The band of the O-H stretch of weakly hydrogen-bonded OH bonded to Si (the lower in wavenumber of 2 such; one mode per cell) at the reacting site before the step O-HfCl3* + O → O-HfOCl2* + Cl (earlier: HfCl4 binds at O-H and loses Cl as HCl) on α-cristobalite SiO2(101) slab bearing 4.9 single silanols (≡Si-OH) per square nanometer of surface (cell area 1.6 nm²) was studied in r²SCAN+rVV10 (remark: not checked against measurements), where its infrared intensity per cell for polarization perpendicular to the surface equals 15 km/mol.